r2SCAN gives Na5LiO6 (space group Cm) (remark: doubtful: the cell and its end members may not have kept one structure) a mixing energy relative to LiO and NaO in the C2/m structure of 10.98 meV/atom.
r2SCAN gives Na2LiO3 (space group Cm, #8) (remark: doubtful: the cell and its end members may not have kept one structure) a mixing energy relative to LiO and NaO in the C2/m structure of 35.10 meV/atom.